According to HSE06, Al substituting for Ru in modified-fluorite ruthenium(IV) oxide (1 out of 8) has a density of electronic states g(E) within roughly 0.4 eV on either side of the Fermi level of 0.265 states/eV per atom.